First-principles data

[r2SCAN with HSE06 band edges] InGaP2(110)–TiC interface (remark: this method failed a lab check: a barrier's change between two contacts on one III–V crystal; this method failed a lab check: a barrier's change between two nitrides or other such compounds on Si or Ge): electron barrier = 0.777 eV, hole barrier = 0.956 eV